Simulation summary

With HSE06 hybrid DFT, we obtain for CdN3VZn (Cm, #8) a computed smallest direct gap of 2.492 eV and a median energy of the optical transitions of 5.753 eV. With r2SCAN meta-GGA, we obtain for Al5Bi3P2 (Imm2, #44) a density of 5.110 g/cm³, a mean distance to the nearest neighbour of 2.510 Å, a lattice constant a of 4.225 Å, a lattice constant b of 21.36 Å, a lattice constant c of 5.931 Å and a mean distance from the Bi site to its 4 nearest neighbours of 2.709 Å. Calculations on Pb2Sn3HgTe6 (C2/m) (-1.6% uniaxial strain along [010]) with r2SCAN meta-GGA (remark: doubtful) yield an energy relative to the unstrained cell of 1.417 meV/atom. With GGA-PBEsol, we obtain for AlLa2O6V (P4/mmm, #123) a formation energy of -3.17 eV/atom. With SevenNet-0 (machine-learned potential), we obtain for CrF6Sr2 (Cmce, #64) a volume of 15.8 Å³/atom. With PET-OMat-S (machine-learned potential), we obtain for Ca3Ga2O6 (I4/mmm) (+2% uniaxial strain along [100]) an energy relative to the unstrained cell of 0.523 meV/atom and a uniaxial stress, positive in tension of 0.672 GPa. With r2SCAN meta-GGA, we obtain for CdIn4Se7 (C2/c) a formation energy of -0.64 eV/atom. Calculations on BiLi9Sb2 (Immm, #71) (biaxially strained by -0.75% in the (001) plane) with GGA-PBEsol yield a volume of 17.3 Å³/atom. Calculations on Ag3Pd (P63/mmc, #194) with HSE06 hybrid DFT yield a density of states within about 0.2 eV of the Fermi level of 0.227 states/eV per atom. With DFT-LDA, we obtain for Ag2CoGeSe4 (Pmn21, #31) (↑↑↓↓ spin order) (remark: doubtful: this method may have relaxed the cell to another structure than the given one) a density of states within about 0.4 eV of the Fermi level of 0.579 states/eV per atom, a largest spin moment on one atom of 1.547 μB and an energy relative to the parallel start of -25.89 meV per Co atom. Calculations on Ir8Ni (I4/mmm, #139) with HSEsol+SOC yield a density of states within about 0.2 eV of the Fermi level of 0.854 states/eV per atom. Calculations on Co5IrNi4 (P3m1, #156) with r2SCAN meta-GGA (remark: doubtful: it includes the strain energy of another functional's geometry) yield a formation energy of 0.05 eV/atom.